Simulation summary

At the PBE level, Ni2Pt2GeSi3 (space group Pm) (on the lattice of Ir2Pt2GeSi3) shows a density of states N(E) averaged over approximately EF ± 0.2 eV of 0.312 states/eV per atom.
According to r2SCAN, CsCl-type NiZr has a density of states N(E) averaged over approximately EF ± 0.2 eV of 1.039 states/eV per atom and an average Fermi velocity of 4.590 10⁵ m/s.
According to r2SCAN, Pt4Pd2Ge3 (space group Amm2) (using the Pt4Ni2Ge3 cell parameters) has a density of states N(E) averaged over approximately EF ± 0.2 eV of 0.240 states/eV per atom.
At the LDA level, In6SbBi (space group P-6m2) (remark: doubtful) shows a density of states N(E) averaged over approximately EF ± 0.2 eV of 0.547 states/eV per atom.